Calculated properties

gas-phase conversion of HfCl2F2 to HfClF3 via protonolysis by HF with release of HCl
functional: ωB97X-D3(BJ)
d(Hf–F) of the new bond in the first product: 1.90 Å
Hf–F Mayer bond order in the first product (new bond): 1.00
charge on Hf in the first product from Hirshfeld population analysis: 0.96 e
length of the new hydrogen–chlorine bond in the second reaction product: 1.28 Å
Mayer bond order of the second product's new hydrogen–chlorine bond: 0.99